First-principles data

InAlO3 [R3m, #160], neutral indium interstitial (In_i), vs. pure elements, 35 atoms/cell by DFT (PBE) -> ΔE_f 5.69 eV
hexagonal WSi2 [P6222], neutral W vacancy, 27-atom cell, W-rich by SevenNet-l3i5+D3(BJ) (machine-learned potential) -> ΔE_f 2.53 eV
GaAlSb2 [C2/m, #12], neutral aluminum vacancy (VAl), vs. pure elements, 32 atoms/cell by r2SCAN meta-GGA (remark: doubtful) -> ΔE_f 0.16 eV
BeTiCTe [R3m], neutral Te vacancy, 28-atom cell, from the pure elements by DFT (PBEsol) -> ΔE_f 0.57 eV
MgCdI4, neutral antisite magnesium on the cadmium sublattice (MgCd) in a sheet, vs. pure elements, 36 atoms/cell by DFT (PBEsol) -> ΔE_f -1.53 eV
wurtzite AlN [P63mc, #186], neutral nitrogen vacancy (VN), Al-rich environment, 36 atoms per supercell by DFT-LDA -> ΔE_f 3.16 eV
AuAg9InSn [P4mm, #99], neutral silver vacancy (VAg) (next to 8 Ag and 4 Au), vs. pure elements, 24 atoms/cell by rSCAN (remark: doubtful: it includes the strain energy of another functional's geometry) -> ΔE_f 0.79 eV
MoSeTe [P-3m1, #164], neutral tellurium vacancy (VTe), vs. pure elements, 24 atoms/cell by DFT-LDA (remark: doubtful: it includes the strain energy of another functional's geometry) -> ΔE_f 2.71 eV
ZrTiSi4 [F222, #22], neutral antisite titanium on the zirconium sublattice (TiZr), vs. pure elements, 36 atoms/cell by DFT (PBE) (remark: doubtful: it includes the strain energy of another functional's geometry) -> ΔE_f -0.20 eV
GaAs [P-3m1], neutral As-on-Ga antisite, 36-atom cell, As-rich by DFT (PBE) -> ΔE_f 0.34 eV
Ga2Al2GeO8 [C2/m], neutral O vacancy (next to 1 Al and 2 Ga), 39-atom cell, from the pure elements by SevenNet-l3i5 (machine-learned potential) -> ΔE_f 4.18 eV
LiTiO2 [I41/amd], neutral Li vacancy, 32-atom cell, from the pure elements by DFT (PBE) -> ΔE_f 1.48 eV